DFT-r2SCAN predicts that MgHfIrGa (space group F-43m) has a plasma frequency of 3.68 eV, a rms Fermi velocity of 4.45 ×10⁵ m/s and a resistivity times mean free path of 16.8 ×10⁻¹⁶ Ω m².
r2SCAN+rVV10 predicts that La6Ge2PN (space group P21/c) has a formation energy of -1.10 eV per atom.